Simulation summary

wurtzite AlN with Zn on 25% of the cation sites and Sn on 25% of the cation sites, stress-free, one quasi-random Al24Zn12Sn12N48 cell, lowest unconstrained path found for polarization reversal in 48 formula units | HSE06 on r²SCAN+rVV10 geometries (remark: not checked against measurements) | polarization reversal barrier: 84.7 meV per formula unit
ferroelectric orthorhombic HfO2 (space group Pca21) with 3.12% of the anion sites occupied by N and 3.12% by F, unstressed, Hf32O60N2F2 simulation cell, uniform polarization switching through a tetragonal intermediate structure | DFT (PBEsol) (remark: not checked against measurements; the tetragonal structure is distorted) | polarization reversal barrier: 81.5 meV per formula unit | ΔE between final and initial polarization states, E_final − E_initial, with dopants kept on their original sites: -0.1 meV per formula unit | c-axis spontaneous polarization, half the polarization change on switching: 51.5 μC/cm2
Ce-doped polar orthorhombic HfO2 (Pca2₁) with Ce on 6.25% of cation sites, (001) film biaxially strained by +1%, one Hf30Ce2O64 SQS, P reversal in 32 f.u., lowest path found, path unconstrained | r²SCAN+rVV10 (remark: not checked against measurements; its saddle is one of uniform reversal) | polarization reversal barrier: 32.4 meV per formula unit
o-HfO2 (Pca21) with 12.5 cation % La filled layer by layer into adjacent cation planes stacked along [001] and compensating vacancies at 3.12% of the O positions, no applied stress, Hf28La4O62 supercell, polarity inversion in 32 f.u. via the lowest-energy unconstrained route found | DFT (LDA) (remark: not checked against measurements; the polar phase is strongly distorted) | polarization reversal barrier: 100.8 meV per formula unit
polar orthorhombic (Pca21) ZrO2 with Ge on 3.12% of the cation sites and Ce on 3.12% of the cation sites, zero external stress, single Zr30GeCeO64 SQS cell, concerted ferroelectric switching by O migration across the cation layers via Pbcm | HSE06 on r²SCAN+rVV10 geometries (remark: not checked against measurements) | polarization reversal barrier: 169.9 meV per formula unit
ferroelectric orthorhombic ZrO2 (space group Pca21) with 3.12% of the anion sites occupied by N and 3.12% by F, Zr32O60N2F2 simulation cell under stress-free conditions, homogeneous 180° switching with the roles of the ferroelectric and spacer layers reversed | DFT (r2SCAN) (remark: not checked against measurements) | polarization reversal barrier: 63.6 meV per formula unit | ΔE between final and initial polarization states, E_final − E_initial, with dopants kept on their original sites: 47.5 meV per formula unit | c-axis spontaneous polarization, half the polarization change on switching: 49.1 μC/cm2
La-doped wurtzite ZnO with La on 8.33% of cation sites and charge-compensating vacancies on 4.17% of cation sites, no applied stress, one quasirandom Zn42La4O48 supercell, single-domain homogeneous reversal by way of the h-BN-type structure | HSE06 on r²SCAN+rVV10 geometries (remark: not checked against measurements) | polarization reversal barrier: 131.9 meV per formula unit
polar orthorhombic (Pca21) HfO2 with Ba on 6.25% of the cation sites and Mo on 6.25% of the cation sites, stress-free, one quasi-random Hf28Ba2Mo2O64 cell, lowest unconstrained path found for polarization reversal in 32 formula units | r²SCAN+rVV10 (remark: not checked against measurements; the saddle is unconfirmed) | polarization reversal barrier: 5.8 meV per formula unit
wurtzite-type AlN with zinc substituted on 25% and molybdenum on 8.33% of the cation sites, cell relaxed to zero stress, single Al32Zn12Mo4N48 SQS, lowest-energy polarization inversion path found with no imposed uniformity, 48 f.u. | HSE06 on r²SCAN+rVV10 geometries (remark: not checked against measurements; an electronic state is unsure; a structure has almost no gap, so the k-mesh may be too coarse) | polarization reversal barrier: 83.8 meV per formula unit
wurtzite ZnS with Mg on 50% of the cation sites, stress-free, one quasi-random Zn24Mg24S48 cell, uniform polarization reversal through the layered hexagonal structure | r²SCAN+rVV10 (remark: not checked against measurements) | polarization reversal barrier: 202.6 meV per formula unit | ΔE between final and initial polarization states, E_final − E_initial, with dopants kept on their original sites: 0.1 meV per formula unit
polar orthorhombic (Pca21) ZrO2 with Sr on 3.12% of the cation sites and Ta on 6.25% of the cation sites, cell relaxed to zero stress, single Zr29Ta2SrO64 SQS, lowest-energy polarization inversion path found with no imposed uniformity, 32 f.u. | HSE06 on r²SCAN+rVV10 geometries (remark: not checked against measurements) | polarization reversal barrier: 29.9 meV per formula unit
Ce-doped polar orthorhombic ZrO2 (Pca2₁) with Ce on 12.5% of cation sites, (001) film biaxially strained by +2%, one Zr28Ce4O64 SQS, P reversal in 32 f.u., lowest path found, path unconstrained | DFT (PBEsol) (remark: not checked against measurements; the path passes a structure below both polar states) | polarization reversal barrier: 12.2 meV per formula unit
wurtzite-type AlN with strontium substituted on 8.33% and zirconium on 8.33% of the cation sites, no applied stress, one quasirandom Al40Sr4Zr4N48 supercell, single-domain homogeneous reversal by way of the h-BN-type structure | r²SCAN+rVV10 (remark: not checked against measurements) | polarization reversal barrier: 262.8 meV per formula unit | ΔE between final and initial polarization states, E_final − E_initial, with dopants kept on their original sites: 25.2 meV per formula unit | c-axis spontaneous polarization, half the polarization change on switching: 123.1 μC/cm2
Sn-doped wurtzite ZnO with Sn on 2.08% of cation sites and charge-compensating vacancies on 2.08% of cation sites, cell relaxed to zero stress, single Zn46SnO48 SQS, lowest-energy polarization inversion path found with no imposed uniformity, 48 f.u. | DFT (PBEsol) (remark: not checked against measurements) | polarization reversal barrier: 49.3 meV per formula unit
polar o-HfO2 with 6.25% of the cations replaced by Sc and 1.56% of the O sites left vacant as compensation, (111) film, -3% biaxial strain, Hf30Sc2O63 SQS cell, homogeneous polarization switching via Pbcm with O crossing the cation planes | DFT (r2SCAN) (remark: not checked against measurements) | polarization reversal barrier: 149.5 meV per formula unit | ΔE between final and initial polarization states, E_final − E_initial, with dopants kept on their original sites: 9.3 meV per formula unit | c-axis spontaneous polarization, half the polarization change on switching: 68.6 μC/cm2
polar orthorhombic (Pca2_1) ZrO2, Mg on 3.12% of cation sites, compensating O vacancies on 1.56% of O sites, uncompensated O vacancies on 1.56% of O sites, zero external stress, single Zr31MgO62 SQS cell, concerted ferroelectric switching by O migration across the cation layers via Pbcm | HSE06 on r²SCAN+rVV10 geometries (remark: not checked against measurements) | polarization reversal barrier: 154.0 meV per formula unit
polar orthorhombic (Pca21) HfO2 with Sr on 3.12% of the cation sites and Mo on 3.12% of the cation sites, zero external stress, single Hf30SrMoO64 SQS cell, concerted ferroelectric switching by O migration across the cation layers via Pbcm | HSE06 on r²SCAN+rVV10 geometries (remark: not checked against measurements) | polarization reversal barrier: 183.1 meV per formula unit
polar orthorhombic (Pca21) HfO2 with Ca on 3.12% of the cation sites and Mo on 3.12% of the cation sites, zero external stress, single Hf30CaMoO64 SQS cell, concerted ferroelectric switching by O migration across the cation layers via Pbcm | DFT (r2SCAN) (remark: not checked against measurements) | polarization reversal barrier: 172.1 meV per formula unit | ΔE between final and initial polarization states, E_final − E_initial, with dopants kept on their original sites: 0.8 meV per formula unit | c-axis spontaneous polarization, half the polarization change on switching: 70.2 μC/cm2
wurtzite-type GaN with lithium substituted on 4.17% and hafnium on 8.33% of the cation sites, cell relaxed to zero stress, single Ga42Hf4Li2N48 SQS, lowest-energy polarization inversion path found with no imposed uniformity, 48 f.u. | HSE06 on r²SCAN+rVV10 geometries (remark: not checked against measurements) | polarization reversal barrier: 86.4 meV per formula unit
wurtzite-type GaN with zinc substituted on 12.5% and germanium on 12.5% of the cation sites, no applied stress, one quasirandom Ga36Zn6Ge6N48 supercell, single-domain homogeneous reversal by way of the h-BN-type structure | DFT (LDA) (remark: not checked against measurements) | polarization reversal barrier: 443.2 meV per formula unit | ΔE between final and initial polarization states, E_final − E_initial, with dopants kept on their original sites: -0.5 meV per formula unit | c-axis spontaneous polarization, half the polarization change on switching: 136.7 μC/cm2
polar orthorhombic (Pca21) Hf0.5Zr0.5O2 with Ba on 3.12% of the cation sites and W on 3.12% of the cation sites, zero stress, single Hf15Zr15BaWO64 SQS cell, homogeneous polarization switching with polar and spacer layers interchanged | HSE06 on r²SCAN+rVV10 geometries (remark: not checked against measurements) | polarization reversal barrier: 41.0 meV per formula unit
wurtzite-type AlN with indium substituted on 12.5% and gadolinium on 12.5% of the cation sites, cell relaxed to zero stress, single Al36In6Gd6N48 SQS, lowest-energy polarization inversion path found with no imposed uniformity, 48 f.u. | DFT (PBEsol) (remark: not checked against measurements) | polarization reversal barrier: 74.0 meV per formula unit
polar o-ZrO2 with 6.25% of the cations replaced by Ga and 1.56% of the O sites left vacant as compensation, (111) film biaxially strained by -1%, one Zr30Ga2O63 SQS, P reversal in 32 f.u., lowest path found, path unconstrained | DFT (r2SCAN) (remark: not checked against measurements; the polar phase is strongly distorted) | polarization reversal barrier: 16.2 meV per formula unit
wurtzite ZnO with Be on 8.33% of the cation sites, (0001) film at 0% biaxial strain, one quasi-random Zn44Be4O48 cell, lowest unconstrained path found for polarization reversal in 48 formula units | r²SCAN+rVV10 (remark: not checked against measurements) | polarization reversal barrier: 63.9 meV per formula unit
Ti-doped polar orthorhombic Hf0.25Zr0.75O2 (Pca2₁) with Ti on 3.12% of cation sites, zero external stress, single Zr24Hf7TiO64 SQS cell, concerted ferroelectric switching by O migration across the cation layers via Pbcm | HSE06 on r²SCAN+rVV10 geometries (remark: not checked against measurements) | polarization reversal barrier: 164.6 meV per formula unit
polar orthorhombic (Pca21) HfO2 with Ca on 6.25% of the cation sites and Nb on 12.5% of the cation sites, stress-free, one quasi-random Hf26Nb4Ca2O64 cell, uniform polarization reversal with the polar and spacer layers swapping roles | HSE06 on r²SCAN+rVV10 geometries (remark: not checked against measurements; may be too low, as this method's own top may lie elsewhere; another path to the same state is lower) | polarization reversal barrier: 22.5 meV per formula unit
polar o-HfO2 with 6.25% of the cations replaced by Mg and 3.12% of the O sites left vacant as compensation, (111) film, -2% biaxial strain, Hf30Mg2O62 SQS cell, homogeneous polarization switching via Pbcm with O crossing the cation planes | DFT (r2SCAN) (remark: not checked against measurements) | polarization reversal barrier: 163.8 meV per formula unit | ΔE between final and initial polarization states, E_final − E_initial, with dopants kept on their original sites: 10.9 meV per formula unit | c-axis spontaneous polarization, half the polarization change on switching: 69.2 μC/cm2
wurtzite-type GaN with calcium substituted on 16.7% and niobium on 8.33% of the cation sites, no applied stress, one quasirandom Ga36Ca8Nb4N48 supercell, single-domain homogeneous reversal by way of the h-BN-type structure | DFT (PBEsol) (remark: not checked against measurements) | polarization reversal barrier: 294.3 meV per formula unit | ΔE between final and initial polarization states, E_final − E_initial, with dopants kept on their original sites: 15.6 meV per formula unit | c-axis spontaneous polarization, half the polarization change on switching: 122.7 μC/cm2
wurtzite GaN with Fe on 8.33% of the cation sites, stress-free, one quasi-random Ga44Fe4N48 cell, uniform polarization reversal through the layered hexagonal structure | HSE06 on r²SCAN+rVV10 geometries (remark: not checked against measurements; an electronic state is unsure) | polarization reversal barrier: 453.3 meV per formula unit
polar orthorhombic (Pca21) HfO2 with Nd on 6.25% of the cation sites and compensating vacancies on 1.56% of the O sites, (111) film at -2% biaxial strain, one quasi-random Hf30Nd2O63 cell, uniform polarization reversal through the tetragonal structure | r²SCAN+rVV10 (remark: not checked against measurements) | polarization reversal barrier: 68.2 meV per formula unit | ΔE between final and initial polarization states, E_final − E_initial, with dopants kept on their original sites: 43.6 meV per formula unit | c-axis spontaneous polarization, half the polarization change on switching: 50.2 μC/cm2 | spontaneous polarization Ps perpendicular to the film plane: 30.0 μC/cm2
polar orthorhombic (Pca21) ZrO2 with Ba on 3.12% of the cation sites and Nb on 6.25% of the cation sites, zero stress, single Zr29Nb2BaO64 SQS cell, homogeneous polarization switching with polar and spacer layers interchanged | DFT (PBEsol) (remark: not checked against measurements; the band's highest image may be no saddle) | polarization reversal barrier: 34.1 meV per formula unit
polar orthorhombic (Pca21) HfO2 with Ba on 6.25% of the cation sites and compensating vacancies on 3.12% of the O sites, (111) film at 0% biaxial strain, one quasi-random Hf30Ba2O62 cell, lowest unconstrained path found for polarization reversal in 32 formula units | DFT (LDA) (remark: not checked against measurements) | polarization reversal barrier: 24.5 meV per formula unit